Simulation summary

DFT-r2SCAN predicts that AlTa₅P₂ (space group I4/mcm, No. 140) has a mean Bader charge on tantalum atoms of 0.66 e, a mean Bader charge on aluminum atoms of -0.16 e and a mean Bader charge on phosphorus atoms of -1.57 e.